Calculated properties

Q: What does r2SCAN+rVV10 give for Mg2Fe2Se5 (space group C2, No. 5)?
A: The formation energy from the elements is -0.8 eV atom⁻¹.

Task: estimate the r2SCAN result for Si3BN5 (space group R-3, No. 148).
Answer: cell volume per atom 10 Å³ per atom

Task: estimate the r2SCAN+rVV10 result for As2Se3 (space group R-3m, No. 166).
Answer: magnetic moment 0.0 μB/atom

Task: estimate the r2SCAN+U result for Li2FeO3 (space group C2/m, No. 12).
Answer: formation energy from the elements -1.8 eV atom⁻¹

Task: estimate the HSE06 result for Li2Al3AsS4 (space group I-4m2, No. 119).
Answer: calculated smallest direct band-gap energy Eg,dir 2.84 eV

Task: estimate the r2SCAN+U result for NiAsO4 (space group P21/c, No. 14).
Answer: E(lowest non-altermagnetic order) − E(lowest altermagnetic order) -73.3 meV per magnetic atom

Task: estimate the r2SCAN+rVV10 result for Sb3Te7 (space group C2, No. 5).
Answer: formation energy from the elements -0.1 eV atom⁻¹

Task: estimate the r2SCAN+U result for LiMnVF7 (space group Cc, No. 9) (remark: not an altermagnet).
Answer: spin polarisation of the current along its most favourable direction 0.00 %, maximum altermagnetic spin splitting 0.00 eV and mean altermagnetic band splitting 0.000 eV

Q: What does r2SCAN give for orthorhombic Gd2Mo3O12?
A: The elastic shear modulus is 29 GPa and the Young's modulus of elasticity is 71 GPa.

Task: estimate the r2SCAN+U result for PdTiO3 (space group R-3, No. 148).
Answer: bulk modulus B0 185 GPa

Q: What does HSEsol give for Cs2RbNbSe4 (space group Cmc21, No. 36)?
A: The calculated smallest direct band-gap energy Eg,dir is 2.81 eV, the calculated E_gap with SO coupling is 2.77 eV, the theoretical density is 4.12 g/cc and the ΔE vs. competing phases is 39 meV per atom.

Q: What does r2SCAN give for TiCo2Pt (space group Fm-3m, No. 225)?
A: The bulk modulus B0 is 177 GPa.

Q: What does r2SCAN give for SrCu2Sn2Bi4 (space group P21/m, No. 11)?
A: The cell volume per atom is 27 Å³ per atom.

Q: What does r2SCAN+rVV10 give for Fr2SbH (space group Cmcm)?
A: The magnetic moment is 0.0 μB/atom.

Task: estimate the r2SCAN result for Mg14AlCr3O6(CO3)14 (space group R3, No. 146).
Answer: elastic shear modulus 72 GPa and Young's modulus of elasticity 180 GPa

Q: What does r2SCAN give for Y3BO3N2 (space group R3m, No. 160)?
A: The magnetic moment is 0.0 μB/atom.